Calculated properties

Within r2SCAN, a Ga atom (neighbours O at 1.85, 1.88 and 1.93 Å; H at 2.05 Å; nearest metal Ga at 3.09 Å; 1.83 Å from the defect) with the most spin in its sphere at an O vacancy holding one H (charge 0; as H on metal; the missing O was bonded to 3 Ga; nearest metals Ga at 1.8 Å, Ga at 2.2 Å, Ga at 2.2 Å, Ga at 3.0 Å and Ga at 3.2 Å) in am-Ga2O3 (remark: not checked against measurements; a learned potential made the glass; this method's Ga and In couplings were 30 to 70% too small in two measured radicals; the isotropic part lacks core polarization; this form is never the stable one in HSE06) is found to have a Fermi contact term of the ⁶⁹Ga nucleus of 4013 MHz, a smallest-magnitude principal value of the ⁶⁹Ga hyperfine tensor of 3944 MHz, an intermediate-magnitude principal component of the gallium-69 hyperfine interaction of 3947 MHz and a largest-magnitude ⁶⁹Ga A-tensor principal component of 4147 MHz.

Within LAK on r2SCAN geometries, a Ga atom (neighbours O at 1.81, 1.86 and 1.87 Å; H at 1.65 Å; nearest metal Ga at 2.72 Å; 1.65 Å from the defect) at an O vacancy holding one H (charge 0; as H on metal; the missing O was bonded to 2 Ga and 1 Zn; nearest metals Ga at 1.8 Å, Zn at 2.0 Å, Ga at 2.2 Å, Ga at 2.6 Å and Ga at 2.8 Å) in amorphous GaZnO_x (Ga/Zn = 5/1) (remark: not checked against measurements; a learned potential made the glass; the isotropic part lacks core polarization; this form is never the stable one in HSE06) is found to have a Fermi contact term of the ⁶⁹Ga nucleus of 48.6 MHz, a smallest-magnitude principal value of the ⁶⁹Ga hyperfine tensor of 35.9 MHz, an intermediate-magnitude principal component of the gallium-69 hyperfine interaction of 36.8 MHz and a largest-magnitude ⁶⁹Ga A-tensor principal component of 73.1 MHz.